Calculated properties

the P21/c monoclinic phase of HfO₂ with Y dopants at 12.5% of cation sites and charge-neutralizing O vacancies at 3.12% of sites (epitaxial constraint: polar phase (001), biaxial strain -2%, orientation of lowest energy for this phase, 1 SQS, Hf₂₈Y₄O₆₂) was studied in r²SCAN+rVV10 (remark: not checked against measurements), where its shortest edge length of the pseudo-cubic unit cell equals 4.956 Å, its intermediate pseudocubic lattice parameter equals 5.139 Å and its long-axis lattice parameter of the pseudocubic cell equals 5.378 Å.
antipolar Pbca-Hf₀.₅Zr₀.₅O₂ with 9.38% of the host cations replaced by lanthanum and 9.38% by phosphorus (zero external stress, random alloy modelled by one Hf₁₃Zr₁₃La₃P₃O₆₄ SQS) was studied in r²SCAN+rVV10 (remark: not checked against measurements), where its shortest edge length of the pseudo-cubic unit cell equals 5.106 Å, its intermediate pseudocubic lattice parameter equals 5.121 Å and its long-axis lattice parameter of the pseudocubic cell equals 5.314 Å.
Within r2SCAN, antipolar orthorhombic Pbca ZrO₂ with a neodymium cation fraction of 6.25% and a compensating oxygen-vacancy concentration of 1.56% of O sites (epitaxial constraint: polar phase (111), biaxial strain -2%, orientation of lowest energy for this phase, 1 SQS, Zr₃₀Nd₂O₆₃) (remark: not checked against measurements) is found to have a shortest edge length of the pseudo-cubic unit cell of 5.037 Å, an intermediate pseudocubic lattice parameter of 5.098 Å and a long-axis lattice parameter of the pseudocubic cell of 5.258 Å.
Within PBEsol, antipolar Pbca-HfO₂ with 6.25% of the host cations replaced by yttrium and 6.25% by phosphorus (zero external stress, random alloy modelled by one Hf₂₈Y₂P₂O₆₄ SQS) (remark: not checked against measurements) is found to have a shortest edge length of the pseudo-cubic unit cell of 5.064 Å, an intermediate pseudocubic lattice parameter of 5.072 Å and a long-axis lattice parameter of the pseudocubic cell of 5.219 Å.
polar orthorhombic HfO₂ (space group Pca2_1) with 6.25% of the cations replaced by Y and 6.25% by Nb (epitaxial constraint: polar phase (001), biaxial strain +2%, orientation of lowest energy for this phase, 1 SQS, Hf₂₈Y₂Nb₂O₆₄) was studied in LDA (remark: not checked against measurements), where its shortest edge length of the pseudo-cubic unit cell equals 4.923 Å, its intermediate pseudocubic lattice parameter equals 5.089 Å and its long-axis lattice parameter of the pseudocubic cell equals 5.293 Å.
monoclinic (P21/c) HfO2 with Mg on 3.12% of the cation sites and W on 3.12% of the cation sites (stress-free, one quasi-random Hf30MgWO64 cell) was studied in r²SCAN+rVV10 (remark: not checked against measurements), where its shortest edge length of the pseudo-cubic unit cell equals 5.083 Å, its intermediate pseudocubic lattice parameter equals 5.171 Å and its long-axis lattice parameter of the pseudocubic cell equals 5.254 Å.
the P21/c monoclinic phase of Hf₀.₂₅Zr₀.₇₅O₂ with Ba dopants at 3.12% of cation sites and charge-neutralizing O vacancies at 1.56% of sites (zero external stress, random alloy modelled by one Zr₂₄Hf₇BaO₆₃ SQS) was studied in PBEsol (remark: not checked against measurements), where its shortest edge length of the pseudo-cubic unit cell equals 5.120 Å, its intermediate pseudocubic lattice parameter equals 5.231 Å and its long-axis lattice parameter of the pseudocubic cell equals 5.294 Å.
Within LDA, monoclinic (P21/c) ZrO2 with V on 6.25% of the cation sites and N on 3.12% of the anion sites (stress-free, one quasi-random Zr30V2O62N2 cell) (remark: not checked against measurements) is found to have a shortest edge length of the pseudo-cubic unit cell of 5.081 Å, an intermediate pseudocubic lattice parameter of 5.152 Å and a long-axis lattice parameter of the pseudocubic cell of 5.239 Å.
orthorhombic ZrO₂ (Pbcn, nonpolar) doped with 6.25 cation% Y and 3.12 anion% Cl (zero external stress, random alloy modelled by one Zr₃₀Y₂O₆₂Cl₂ SQS) was studied in r²SCAN+rVV10 (remark: not checked against measurements), where its shortest edge length of the pseudo-cubic unit cell equals 5.062 Å, its intermediate pseudocubic lattice parameter equals 5.242 Å and its long-axis lattice parameter of the pseudocubic cell equals 5.675 Å.
vacancy-compensated Sr-doped Pca2₁ Hf₀.₅Zr₀.₅O₂, Sr on 3.12% of cation sites and vacancies on 1.56% of O sites (epitaxial constraint: polar phase (111), biaxial strain +3%, orientation of lowest energy for this phase, 1 SQS, Zr₁₆Hf₁₅SrO₆₃) was studied in PBEsol (remark: not checked against measurements), where its shortest edge length of the pseudo-cubic unit cell equals 5.106 Å, its intermediate pseudocubic lattice parameter equals 5.126 Å and its long-axis lattice parameter of the pseudocubic cell equals 5.315 Å.
Within PBEsol, vacancy-compensated Be-doped Pca2₁ HfO₂, Be on 3.12% of cation sites and vacancies on 1.56% of O sites (epitaxial constraint: polar phase (001), biaxial strain -2%, orientation of lowest energy for this phase, 1 SQS, Hf₃₁BeO₆₃) (remark: not checked against measurements) is found to have a shortest edge length of the pseudo-cubic unit cell of 4.932 Å, an intermediate pseudocubic lattice parameter of 5.125 Å and a long-axis lattice parameter of the pseudocubic cell of 5.243 Å.
Within r²SCAN+rVV10, antipolar orthorhombic Pbca HfO₂ with a neodymium cation fraction of 6.25% and a compensating oxygen-vacancy concentration of 1.56% of O sites (epitaxial constraint: polar phase (001), biaxial strain 0%, orientation of lowest energy for this phase, 1 SQS, Hf₃₀Nd₂O₆₃) (remark: not checked against measurements) is found to have a shortest edge length of the pseudo-cubic unit cell of 5.041 Å, an intermediate pseudocubic lattice parameter of 5.078 Å and a long-axis lattice parameter of the pseudocubic cell of 5.258 Å.